[PBE] Si8C7Ge (Pm): DOS within ~0.4 eV of EF = 0.084 states/eV per atom
[LAK] rock-salt scandium monoarsenide, point defect Li_i^{×}, 32-atom cell: DOS within ~0.4 eV of EF = 0.130 states/eV per atom
[PBE] monoclinic hafnium zirconium titanium silicide (Hf2ZrTiSi4) (Pm): DOS within ~0.4 eV of EF = 0.322 states/eV per atom
[r2SCAN] Sr3Hf2TaO9 (P4/mmm) (remark: doubtful: the average over energy may be far from the value at the Fermi level itself, and can even change the other way): DOS within ~0.4 eV of EF = 0.143 states/eV per atom
[AM05] D019 ZrNi3 (P63/mmc), Hf substituting for Zr, 25% Hf: DOS within ~0.4 eV of EF = 0.350 states/eV per atom
[PBEsol] hexagonal Ni3Ti3BSi2 (P-62m): DOS within ~0.4 eV of EF = 0.842 states/eV per atom
[optB88-vdW] monoclinic WGeSi (Cm), point defect Sb_Ge (site 3 of 5), 20% Sb: DOS within ~0.4 eV of EF = 0.217 states/eV per atom
[PBEsol] NaAu2 (Fd-3m), neutral Au vacancy, 24-atom cell: DOS within ~0.4 eV of EF = 0.263 states/eV per atom
[r2SCAN] cubic cobalt metal (Co) (Im-3m): DOS within ~0.4 eV of EF = 0.988 states/eV per atom, spin polarization around the Fermi energy = -73.81 %, G_Hill = 104.4 GPa, E_VRH = 267.9 GPa, elastic constant C11 = 282.2 GPa, elastic constant C12 = 168.1 GPa [observed: Co (hcp, P63/mmc): Young's modulus = 207 GPa (average); Co (ε, hcp, P63/mmc): shear modulus = 77.3 GPa]
[r2SCAN] orthorhombic zirconium vanadium phosphide (ZrVP) (Pnma), neutral vanadium-on-P antisite defect, 24-atom cell: DOS within ~0.4 eV of EF = 0.568 states/eV per atom
[r2SCAN+D3(BJ)-ATM] NbWMo (P3m1), neutral Mo vacancy, 27-atom cell: DOS within ~0.4 eV of EF = 0.612 states/eV per atom
[r2SCAN+D3(BJ)-ATM] hexagonal molybdenum niobium sulfide (Mo3NbS8) (P-6m2), point defect P_S (site 4 of 4), 12.5% P (remark: doubtful): DOS within ~0.4 eV of EF = 0.363 states/eV per atom
[r2SCAN] orthorhombic tungsten molybdenum silicide (W2MoSi6) (Fmmm), point defect Cr_W, 1 in 6: DOS within ~0.4 eV of EF = 0.101 states/eV per atom
[r2SCAN] Be3Ga (P-6m2) (remark: doubtful): DOS within ~0.4 eV of EF = 0.228 states/eV per atom
[LDA] HfC (Immm): DOS within ~0.4 eV of EF = 0.149 states/eV per atom
[PBEsol] trigonal AlGa2N2As (P3m1), point defect Si_N (next to 4 Ga), 1 in 8: DOS within ~0.4 eV of EF = 0.115 states/eV per atom